DFT results

Calculations on Be2Cd2Se3Te in Pmm2, no. 25 with DFT-PBE (remark: doubtful) yield a hole eff. mass (directional harmonic avg.) of 0.519 m₀. Calculations on a free-standing 2D crystal of matlockite-type SrFI (thickness of 2 layers) with PBE+D3 (remark: doubtful) yield a hole eff. mass (directional harmonic avg.) of 0.688 m₀.